First-principles data

Crystal & Symmetry & Case & Method & Remark & Result \\
\hline
ordered Sn0.375Ge0.625 & P3m1 & [11-20] axis strained uniaxially by +2.25% & GFN1-xTB (tight binding) & - & mean atomic volume 27 Å³/atom \\
Ga3N2P & P63mc & - & SevenNet-l3i5 (machine-learned potential) & - & mean atomic volume 14 Å³/atom \\
ordered Ga0.5Al0.5Sb & R3m & +2.4% isotropic strain within the (0001) plane & PBEsol & - & energy relative to the unstrained structure 11.08 meV per atom; half-trace of the in-plane stress tensor (compression negative) 2.506 GPa \\
Si2 Ta1 Ti1 & P-6m2 & - & MACE-MPA-0 (machine-learned potential) & - & K0 122 GPa \\
Ge1 O8 Si2 Sn1 & C2 & - & LDA & doubtful: it relaxed to a cell whose proportions differ from the given one's by over 8% & K0 26 GPa \\
Mo3CrS4Se4 & P3m1 & +0.8% uniaxial strain along [11-20] & LDA & - & calculated band gap Eg 0.0 eV \\
GaScN2 & P3m1 & - & r2SCAN & without LO-TO splitting & top zone-centre optical mode 634 cm-1 \\
In8 S2 Se3 Te3 & P3m1 & strained +4.5% in shear between [1-100] and [0001] & PBEsol+D3 & - & calculated band gap Eg 0.0 eV \\